First-principles data

At the DFT (r2SCAN) level, Hf7CeO16 (No. 111) (temperature: 300) shows a lattice thermal conductivity along c at 300 K by the Boltzmann equation in r2SCAN of 4.39 W/(m K).